We ran r²SCAN+U on Rb3Co4O8 in P-4 and found that its mass per unit volume is 3.98 g/cm³.
When triclinic Li₂TiSiO₅ in #2 is calculated with PBEsol, the mass per unit volume is 3.15 g/cm³.
We ran PBE on tetragonal Sr₂AlTaO₆ in #87 and found that its mass per unit volume is 6.57 g/cm³, its energy above the convex hull of competing phases is -26 meV atom⁻¹ and its cohesive energy per atom is 6.41 eV/atom.
When Rb2KScF6 in R3 is calculated with r2SCAN, the mass per unit volume is 3.23 g/cm³ and the cohesive energy per atom is 4.69 eV/atom.
When NaCdSb in P4/nmm is calculated with r2SCAN, the mass per unit volume is 5.16 g/cm³, the energy above the convex hull of competing phases is 21 meV atom⁻¹ and the cohesive energy per atom is 2.00 eV/atom.
We ran r2SCAN on orthorhombic NaB₃CN₂ in #63 and found that its mass per unit volume is 2.03 g/cm³ and its cohesive energy per atom is 6.15 eV/atom.
When tetragonal CaNiSi in #129 is calculated with r²SCAN+rVV10, the mass per unit volume is 3.87 g/cm³, the energy above the convex hull of competing phases is 12 meV atom⁻¹, the cohesive energy per atom is 4.56 eV/atom and the N(EF) is 0.64 per eV per atom.
When hexagonal Ca₆Pt₃Sn in #186 is calculated with PBE, the mass per unit volume is 5.96 g/cm³, the cohesive energy per atom is 3.87 eV/atom and the N(EF) is 0.49 per eV per atom.